DFT results

H interstitial in amorphous In-Ga-Zn-O (In:Ga:Zn = 2:1:3), 162-atom sample no. 3, Fermi level at the conduction band minimum, against ½H2
functional: DD-PBE0
remark: a learned potential made the glass; not checked against measurements
formation energy E^f[X^q] of the lowest-energy site, q = +1: -0.69 eV
formation energy at the most stable site in charge state -1 (hydride only at charge -1): 0.30 eV

interstitial H in amorphous In-Zn-O with an In/Zn atomic ratio of 1/2, 156-atom sample no. 7, Fermi level at the conduction band minimum, against ½H2
functional: DD-PBE0
remark: a learned potential made the glass; not checked against measurements; includes a lasting rearrangement of the glass
formation energy of a hydroxyl with two nearby trapped electrons at the most stable site in charge state -1: -0.22 eV

H interstitial in amorphous In-Ga-Zn-O (In:Ga:Zn = 5:1:3), 168-atom sample no. 2, Fermi level at the conduction band minimum, against ½H2
functional: DFT (r2SCAN)
remark: a learned potential made the glass; not checked against measurements; includes a lasting rearrangement of the glass
formation energy of a hydroxyl with two nearby trapped electrons at the most stable site in charge state -1: 0.33 eV

H interstitial in amorphous In-Ga-Zn-O (In:Ga:Zn = 4:2:3), 168-atom sample no. 5, Fermi level at the conduction band minimum, against ½H2
functional: HSE06 (relaxed in HSE06)
remark: a learned potential made the glass; not checked against measurements
formation energy E^f[X^q] of the lowest-energy site, q = +1: -1.31 eV
formation energy at the most stable site in charge state -1 (hydride only at charge -1): 0.88 eV

missing oxygen atom in amorphous In-Zn oxide with an In-to-Zn atomic ratio of 1:3, 153-atom sample no. 4, Fermi level at the conduction band minimum, against ½O2
functional: HISS
remark: a learned potential made the glass; not checked against measurements
formation energy E^f[X^q] of the lowest-energy site, q = +2: 3.28 eV
formation energy E^f[X^q] of the lowest-energy site, q = 0: 3.03 eV

an O vacancy in amorphous In-Ga-Zn oxide (In:Ga:Zn = 1:2:1), 171-atom sample no. 8, Fermi level at the conduction band minimum, against ½O2
functional: HISS
remark: a learned potential made the glass; not checked against measurements; corrected for the glass's own relaxation
formation energy E^f[X^q] of the lowest-energy site, q = +2: 3.86 eV

missing oxygen atom in amorphous Ga-Zn oxide with an Ga-to-Zn atomic ratio of 2:1, 168-atom sample no. 2, Fermi level at the conduction band minimum, against ½O2
functional: hybrid DFT (HSE06)
remark: a learned potential made the glass; not checked against measurements
formation energy E^f[X^q] of the lowest-energy site, q = +2: 3.38 eV
formation energy E^f[X^q] of the lowest-energy site, q = 0: 2.79 eV

missing oxygen atom in amorphous In-Ga-Zn oxide with In, Ga and Zn in the atomic ratio 2:3:1, 174-atom sample no. 5, Fermi level at the conduction band minimum, against ½O2
functional: HSE06 (relaxed in HSE06)
remark: a learned potential made the glass; not checked against measurements
formation energy E^f[X^q] of the lowest-energy site, q = 0: 2.71 eV